monoclinic MgO₄SnZn₂ (No. 8)
functional: PBEsol
remark: without LO-TO splitting
highest-frequency Γ mode without LO–TO splitting: 561 1/cm

hexagonal BaCo₂Ga₉ (No. 191), neutral vacant Ga site (Vac_Ga) (10-fold site), 24-atom cell, from the pure elements
functional: r2SCAN
formation energy E_f: 1.31 eV

rhombohedral Ba₂O₆SrU (No. 148), neutral Sr-on-Ba antisite defect (Sr_Ba), 30-atom cell
functional: r2SCANh
calculated width of the largest electronic gap close to EF: 3.572 eV
calculated energy gap between occupied and unoccupied states: 3.572 eV

orthorhombic N₆Sr (No. 70), S substituting for N (S_N) (3-fold site), 1 in 36
functional: r2SCAN
net spin magnetic moment per cell: 1 μ_B
maximum site-projected spin moment: 0.189 μ_B

hexagonal La₂P₂PdPt (No. 187), neutral vacant La site (Vac_La), 24-atom cell
functional: HSE06
electronic DOS in a window of about ±0.4 eV centered on the Fermi energy: 0.237 states/eV per atom

triclinic Mo₂Se₃Te (No. 2)
functional: HISS
electronic DOS in a window of about ±0.4 eV centered on the Fermi energy: 0.124 states/eV per atom

W2Mo2Co (Cm)
functional: HISS
net spin moment: 0.47 Bohr magnetons per atom

orthorhombic AsLa₂Se (No. 59), neutral vacant La site (Vac_La) (next to 2 As and 4 Se), 32-atom cell, from the pure elements
functional: HSE06
remark: doubtful: it includes the strain energy of another functional's geometry
formation energy E_f: 3.11 eV

orthorhombic MgO₄SnZn (No. 74)
functional: HSE06@PBE
calculated Eg: 3.38 eV

Bi₂S₂Se, 2D slab
functional: PBEsol
CBM depth below vacuum: 5.35 eV

triclinic Cd₃Pb₃S₅Se (No. 1), neutral S-on-Pb antisite defect (S_Pb) (site 1 of 3), 24-atom cell, from the pure elements
functional: PBEsol
formation energy E_f: 2.06 eV

Ga3Al2P5 (Imm2), (100) surface, 3.9 Å film
functional: MACE-MPA-0 (machine-learned potential)
surface energy σ: 0.71 J/m²